We ran PET-OMat-S (machine-learned potential) on Ge6 Nb1 Ti2 (space group C222) (under biaxial strain of -2% in the (010) plane) and found that its energy relative to the unstrained cell is 12.58 meV/atom and its mean in-plane stress, positive in tension is -6.329 GPa.

When CrB-type calcium monosilicide (under 8 GPa pressure) is calculated with PBEsol, the longest distance from Si to its first shell of neighbours is 2.368 Å and the change in volume is -10.61 %.